Crystal	Space group	Theory	Shear modulus [GPa]	Young's modulus [GPa]
HfZn2Al	P4/mmm	r²SCAN	80	195
monoclinic KLiZnO2	C2/m	r²SCAN	36	92
Mg6NiO8	Fm-3m	r2SCAN+U	116	279
hexagonal ZrNiGa	P-62m	r²SCAN	84	213
monoclinic Mn2O(BO3)	P2_1/c	r2SCAN+U	55	145
Y2IrGe	Amm2	r²SCAN	36	97
monoclinic La5Os2O12	C2/m	r²SCAN	60	159
hexagonal SrAlSi	P-6m2	r2SCAN+rVV10	44	105
monoclinic Nb2S3	P2_1/m	r²SCAN	49	124
orthorhombic MnCrTeO6	P2_12_12	r2SCAN+U+rVV10	33	85
orthorhombic Mn5Co6Ga	Cmmm	r²SCAN	121	303
orthorhombic NaInS2	Pna2_1	r²SCAN	11	29
tetragonal CdBeS2	I-42d	r²SCAN	35	91
rhombohedral La3SnO6	R-3	r²SCAN	38	103
tetragonal ordered Cd0.5Zn0.5GeAs2	I-4	r2SCAN+rVV10	37	93
tetragonal In2GeSe	I-42d	r²SCAN	22	57
cubic Ca7Ce8Re8CdH48	F-43m	r2SCAN+U	41	105
Cr7ReN16	P-6m2	r²SCAN	228	546
orthorhombic WMn2B4	Immm	r²SCAN	210	502
rhombohedral Ba4HfO6	R-3c	r2SCAN+rVV10	42	108
Heusler Cu2HfAl	Fm-3m	r²SCAN	59	157
monoclinic TlCuTe	P2_1/m	r2SCAN+rVV10	13	34
tetragonal Gd3Cu2ZnSb4	I-42d	r²SCAN	40	102
cubic TiNbTc2	Fm-3m	r²SCAN	101	265
trigonal PtSeS	P3m1	r2SCAN+rVV10	34	82
tetragonal ThAu2Si2	I4/mmm	r²SCAN	53	140
Sc2MgO	P63/mmc	r²SCAN	46	117
Cd4TeS3	P-43m	r²SCAN	16	44
Zr30RuSn18Si5	R-3m	r²SCAN	76	188
Ba2Cu5Si4	C2/m	r²SCAN	31	82
orthorhombic ZrAsS	Immm	r2SCAN+rVV10	73	179
tetragonal TaRh	P4/mmm	GGA-PBEsol	95	255